1. ordered Pd2In0.5Al0.5 [Pmn21, #31]: r2SCAN+rVV10 bulk modulus 165 GPa
2. WNiP [P-62m, #189]: DFT (LDA) bulk modulus 294 GPa